Calculated properties

TiTaSe4 (P2/m) | r²SCAN+D4 | degree of current spin polarization (negative when minority-spin dominated) 0.0 % | √⟨v_F²⟩ 5.15 10⁵ m/s | min. plasma freq. over all directions 1.09 eV | free-carrier plasma frequency along the direction where it is highest 4.33 eV | resistivity–mean free path product 22.2 10⁻¹⁶ Ω m² | ρ_0λ along the optimal transport axis 14.1 10⁻¹⁶ Ω m²
1T-Ta2CS2 | r²SCAN+rVV10 | degree of current spin polarization (negative when minority-spin dominated) 0.0 % | √⟨v_F²⟩ 6.45 10⁵ m/s | min. plasma freq. over all directions 1.03 eV | resistivity–mean free path product 19.7 10⁻¹⁶ Ω m² | ρ_0λ along the optimal transport axis 13.5 10⁻¹⁶ Ω m² | worst-axis ρλ product 237.8 10⁻¹⁶ Ω m²
Zr5NiSb3 (P63/mcm) | r²SCAN | degree of current spin polarization (negative when minority-spin dominated) 0.0 % | min. plasma freq. over all directions 2.21 eV | free-carrier plasma frequency along the direction where it is highest 4.46 eV | resistivity–mean free path product 18.2 10⁻¹⁶ Ω m² | ρ_0λ along the optimal transport axis 9.5 10⁻¹⁶ Ω m² | worst-axis ρλ product 33.7 10⁻¹⁶ Ω m²
BaSn2Ge4 (Cmcm) | r²SCAN+rVV10 | degree of current spin polarization (negative when minority-spin dominated) 0.0 % | √⟨v_F²⟩ 7.01 10⁵ m/s | min. plasma freq. over all directions 1.62 eV | resistivity–mean free path product 25.3 10⁻¹⁶ Ω m² | ρ_0λ along the optimal transport axis 11.4 10⁻¹⁶ Ω m² | worst-axis ρλ product 97.1 10⁻¹⁶ Ω m²
Ta2Te (P4/nmm, no. 129) | r²SCAN+D4 | degree of current spin polarization (negative when minority-spin dominated) 0.0 % | √⟨v_F²⟩ 2.20 10⁵ m/s | min. plasma freq. over all directions 1.52 eV | free-carrier plasma frequency along the direction where it is highest 2.58 eV | resistivity–mean free path product 24.6 10⁻¹⁶ Ω m² | ρ_0λ along the optimal transport axis 20.4 10⁻¹⁶ Ω m²
La4Pt3Si (Pmn21, no. 31) | r²SCAN | degree of current spin polarization (negative when minority-spin dominated) 0.0 % | min. plasma freq. over all directions 1.23 eV | free-carrier plasma frequency along the direction where it is highest 1.94 eV | resistivity–mean free path product 46.6 10⁻¹⁶ Ω m² | ρ_0λ along the optimal transport axis 31.3 10⁻¹⁶ Ω m² | worst-axis ρλ product 66.9 10⁻¹⁶ Ω m²
Ti6C3O4 (R-3m, no. 166) | r²SCAN+rVV10 | degree of current spin polarization (negative when minority-spin dominated) 0.0 % | √⟨v_F²⟩ 3.70 10⁵ m/s | min. plasma freq. over all directions 0.46 eV | resistivity–mean free path product 13.9 10⁻¹⁶ Ω m² | ρ_0λ along the optimal transport axis 9.3 10⁻¹⁶ Ω m² | worst-axis ρλ product 673.0 10⁻¹⁶ Ω m²
Ta6NbGe (Pmm2, no. 25) | r²SCAN | degree of current spin polarization (negative when minority-spin dominated) 0.0 % | min. plasma freq. over all directions 2.83 eV | free-carrier plasma frequency along the direction where it is highest 2.97 eV | resistivity–mean free path product 16.1 10⁻¹⁶ Ω m² | ρ_0λ along the optimal transport axis 15.3 10⁻¹⁶ Ω m² | worst-axis ρλ product 17.2 10⁻¹⁶ Ω m²
WRuP (Pnma, no. 62) | r²SCAN | degree of current spin polarization (negative when minority-spin dominated) 0.0 % | min. plasma freq. over all directions 2.88 eV | free-carrier plasma frequency along the direction where it is highest 3.62 eV | resistivity–mean free path product 14.1 10⁻¹⁶ Ω m² | ρ_0λ along the optimal transport axis 11.3 10⁻¹⁶ Ω m² | worst-axis ρλ product 17.2 10⁻¹⁶ Ω m²
Y3Ru2Ge3 (Cmcm) | r²SCAN | degree of current spin polarization (negative when minority-spin dominated) 0.0 % | min. plasma freq. over all directions 1.72 eV | free-carrier plasma frequency along the direction where it is highest 2.79 eV | resistivity–mean free path product 34.0 10⁻¹⁶ Ω m² | ρ_0λ along the optimal transport axis 21.8 10⁻¹⁶ Ω m² | worst-axis ρλ product 50.4 10⁻¹⁶ Ω m²
YPaAl2C3 (P2/m, no. 10) | r²SCAN | degree of current spin polarization (negative when minority-spin dominated) 0.0 % | min. plasma freq. over all directions 1.13 eV | free-carrier plasma frequency along the direction where it is highest 3.02 eV | resistivity–mean free path product 46.5 10⁻¹⁶ Ω m² | ρ_0λ along the optimal transport axis 30.0 10⁻¹⁶ Ω m² | worst-axis ρλ product 110.8 10⁻¹⁶ Ω m²
CsPd5BiS2 (P4/mmm, no. 123) | r²SCAN+rVV10 | degree of current spin polarization (negative when minority-spin dominated) 0.0 % | √⟨v_F²⟩ 5.17 10⁵ m/s | min. plasma freq. over all directions 0.77 eV | resistivity–mean free path product 20.4 10⁻¹⁶ Ω m² | ρ_0λ along the optimal transport axis 14.0 10⁻¹⁶ Ω m² | worst-axis ρλ product 265.7 10⁻¹⁶ Ω m²
Th3Pd4 (R-3, no. 148) | r²SCAN+rVV10 | degree of current spin polarization (negative when minority-spin dominated) 0.0 % | √⟨v_F²⟩ 2.89 10⁵ m/s | min. plasma freq. over all directions 2.33 eV | resistivity–mean free path product 22.8 10⁻¹⁶ Ω m² | ρ_0λ along the optimal transport axis 17.4 10⁻¹⁶ Ω m² | worst-axis ρλ product 26.9 10⁻¹⁶ Ω m²
NaMoO3 (Pm-3m) | r²SCAN | degree of current spin polarization (negative when minority-spin dominated) 5 % | min. plasma freq. over all directions 5.21 eV | free-carrier plasma frequency along the direction where it is highest 5.21 eV | resistivity–mean free path product 13.7 10⁻¹⁶ Ω m² | ρ_0λ along the optimal transport axis 13.7 10⁻¹⁶ Ω m² | worst-axis ρλ product 13.7 10⁻¹⁶ Ω m²
half-Heusler ZrRuSb | r²SCAN | degree of current spin polarization (negative when minority-spin dominated) 0.0 % | min. plasma freq. over all directions 4.12 eV | free-carrier plasma frequency along the direction where it is highest 4.12 eV | resistivity–mean free path product 9.9 10⁻¹⁶ Ω m² | ρ_0λ along the optimal transport axis 9.9 10⁻¹⁶ Ω m² | worst-axis ρλ product 9.9 10⁻¹⁶ Ω m²
NbIrSi (Pnma, no. 62) | r²SCAN | degree of current spin polarization (negative when minority-spin dominated) 0.0 % | min. plasma freq. over all directions 1.62 eV | free-carrier plasma frequency along the direction where it is highest 2.10 eV | resistivity–mean free path product 47.7 10⁻¹⁶ Ω m² | ρ_0λ along the optimal transport axis 37.7 10⁻¹⁶ Ω m² | worst-axis ρλ product 59.9 10⁻¹⁶ Ω m²
Na3N (Pm-3m, no. 221) | r²SCAN+rVV10 | degree of current spin polarization (negative when minority-spin dominated) 0.0 % | √⟨v_F²⟩ 1.86 10⁵ m/s | min. plasma freq. over all directions 0.56 eV | resistivity–mean free path product 421.8 10⁻¹⁶ Ω m² | ρ_0λ along the optimal transport axis 421.8 10⁻¹⁶ Ω m² | worst-axis ρλ product 421.8 10⁻¹⁶ Ω m²
MgHfBi (I4/mmm, no. 139) | r²SCAN | degree of current spin polarization (negative when minority-spin dominated) 0.0 % | min. plasma freq. over all directions 1.15 eV | free-carrier plasma frequency along the direction where it is highest 5.41 eV | resistivity–mean free path product 17.7 10⁻¹⁶ Ω m² | ρ_0λ along the optimal transport axis 12.1 10⁻¹⁶ Ω m² | worst-axis ρλ product 225.2 10⁻¹⁶ Ω m²
LiSc3O4 (Pm-3m, no. 221) | r²SCAN | degree of current spin polarization (negative when minority-spin dominated) 0.0 % | min. plasma freq. over all directions 5.62 eV | free-carrier plasma frequency along the direction where it is highest 5.62 eV | resistivity–mean free path product 12.2 10⁻¹⁶ Ω m² | ρ_0λ along the optimal transport axis 12.2 10⁻¹⁶ Ω m² | worst-axis ρλ product 12.2 10⁻¹⁶ Ω m²
NbNi2Rh (Pmmn, no. 59) | r²SCAN | degree of current spin polarization (negative when minority-spin dominated) 0.0 % | min. plasma freq. over all directions 2.48 eV | free-carrier plasma frequency along the direction where it is highest 2.85 eV | resistivity–mean free path product 25.1 10⁻¹⁶ Ω m² | ρ_0λ along the optimal transport axis 22.3 10⁻¹⁶ Ω m² | worst-axis ρλ product 27.8 10⁻¹⁶ Ω m²
ThAsTe2 (Cmcm, no. 63) | r²SCAN+rVV10 | degree of current spin polarization (negative when minority-spin dominated) 0.0 % | √⟨v_F²⟩ 11.42 10⁵ m/s | min. plasma freq. over all directions 1.42 eV | resistivity–mean free path product 18.7 10⁻¹⁶ Ω m² | ρ_0λ along the optimal transport axis 13.1 10⁻¹⁶ Ω m² | worst-axis ρλ product 103.8 10⁻¹⁶ Ω m²
NbRh2B2 (Imm2, no. 44) | r²SCAN | degree of current spin polarization (negative when minority-spin dominated) 0.0 % | min. plasma freq. over all directions 2.77 eV | free-carrier plasma frequency along the direction where it is highest 4.48 eV | resistivity–mean free path product 16.7 10⁻¹⁶ Ω m² | ρ_0λ along the optimal transport axis 10.9 10⁻¹⁶ Ω m² | worst-axis ρλ product 24.0 10⁻¹⁶ Ω m²
La4CH2Br2 (R-3m) | r²SCAN | degree of current spin polarization (negative when minority-spin dominated) 0.0 % | min. plasma freq. over all directions 1.08 eV | free-carrier plasma frequency along the direction where it is highest 3.19 eV | resistivity–mean free path product 24.2 10⁻¹⁶ Ω m² | ρ_0λ along the optimal transport axis 17.4 10⁻¹⁶ Ω m² | worst-axis ρλ product 110.7 10⁻¹⁶ Ω m²
Pd3Pb2Se2 (R-3m, no. 166) | r²SCAN | degree of current spin polarization (negative when minority-spin dominated) 0.0 % | min. plasma freq. over all directions 2.00 eV | free-carrier plasma frequency along the direction where it is highest 2.14 eV | resistivity–mean free path product 41.8 10⁻¹⁶ Ω m² | ρ_0λ along the optimal transport axis 37.2 10⁻¹⁶ Ω m² | worst-axis ρλ product 44.6 10⁻¹⁶ Ω m²